Simulation summary

Sr2Pd2Si (space group Fdd2)
functional: DFT-r2SCAN
ε′(633 nm): -4.3
imaginary part of the relative permittivity at 633 nm: 15

triclinic Ca$_3$Mn$_3$N$_5$ (space group #2)
functional: DFT-r2SCAN
bulk/shear modulus ratio: 2.16
compressional wave velocity: 6.46 km/s
shear sound velocity: 3.46 km/s
mean sound velocity v$_m$: 3.86 km/s
Debye temperature: 484 K
minimum phonon thermal conductivity: 1.3 W/m-K

ScPt5Ge (space group P4/mmm)
functional: DFT-r2SCAN
n(Sc 3d) per atom summed over filled states: 1.8
centre of gravity of the occupied Sc 3d states with respect to the Fermi energy: -2.99 eV
n(Pt 5d) per atom summed over filled states: 9.0
centre of gravity of the occupied Pt 5d states with respect to the Fermi energy: -3.25 eV
n(Ge 4s) per atom summed over filled states: 1.4
centre of gravity of the occupied Ge 4s states with respect to the Fermi energy: -9.85 eV

triclinic Sr(OH)Cl·4H$_2$O (space group #2)
functional: r2SCAN+rVV10
dE_g/dP: 63.9 meV/GPa
calculated band-gap deformation potential dE_g/d ln V: -2.19 eV
calculated derivative of the smallest direct gap with respect to ln V: -2.41 eV
modulus of hydrostatic compression: 34.3 GPa

tetragonal Ir$_2$SnTi$_2$ (space group #127)
functional: DFT-r2SCAN
average volume of titanium atoms by Bader partitioning: 9.4 Å3
average volume of iridium atoms by Bader partitioning: 21.8 Å3
average volume of tin atoms by Bader partitioning: 20.6 Å3

orthorhombic CuGe$_4$Zr$_2$ (space group #63)
functional: DFT-r2SCAN
plasma frequency ω$_p$: 3.50 eV
v$_F$,rms: 5.54 ×10⁵ m/s
resistivity–mean free path product (ρλ): 23.6 ×10⁻¹⁶ Ω m²
lowest free-carrier plasma energy: 2.25 eV
largest principal value of ω$_p$: 4.09 eV
ρλ product along the best axis: 17.8 ×10⁻¹⁶ Ω m²

rhombohedral Ac$_3$BiRb$_4$S$_8$ (space group #166)
functional: r2SCAN+rVV10 shifted to the HSE06 gap
direct absorption onset at α = 1 μm⁻¹: 3.60 eV
calculated absorption threshold measured from the band-gap energy: 0.13 eV
direct absorption onset at α = 10 μm⁻¹: 3.81 eV
linear absorption coefficient (direct transitions, 589 nm): 0.00 per μm
photovoltaic efficiency limit of a 0.5 μm film from direct optical transitions: 0.8 %

orthorhombic C$_4$H$_{11}$NO$_4$ (space group #29)
functional: r2SCAN+rVV10
electron effective mass for density of states calculations: 8.2 m_0
N$_c$ at 300 K: 5.9e+20 per cm³
ΔE to next CB: 0.00 eV
hole effective mass m$_h$*: 7.1 m_0
hole density-of-states effective mass: 6.2 m_0
valence-band effective DOS at 300 K: 3.9e+20 per cm³